{"compound": "MnVF5", "space_group": "C2/c, No. 15", "method": "r²SCAN+U", "single-crystal elastic constant C11 [GPa]": 195, "single-crystal elastic constant C12 [GPa]": 24.4, "single-crystal elastic constant C13 [GPa]": 67.6, "single-crystal elastic constant C22 [GPa]": 165, "single-crystal elastic constant C23 [GPa]": 57.8, "single-crystal elastic constant C33 [GPa]": 129}